[r2SCAN meta-GGA] Mg2AlVO6 [R3]: Pugh ratio (K/G) = 1.98, speed of longitudinal sound waves = 8.48 km/s, sound velocity vT (shear mode) = 4.66 km/s, vm = 5.19 km/s, Debye temperature (ΘD) = 731 K, minimum lattice thermal conductivity = 2.2 W/m·K
[r2SCAN meta-GGA] CuCoGaO₄ [Imma]: site-averaged Co spin moment (incl. induced contributions) = 2.92 Bohr magnetons
[r2SCAN meta-GGA] Sc₃Co₆Si₂ [Im3̄m]: saturation magnetic polarisation Js = 0.51 T, spin polarization P at the Fermi energy = -9 %
[r2SCAN+rVV10] Ni₂MnSe₆ [C2/m]: local magnetic moment on Ni = 0.11 Bohr magnetons, local magnetic moment on Mn = 3.23 Bohr magnetons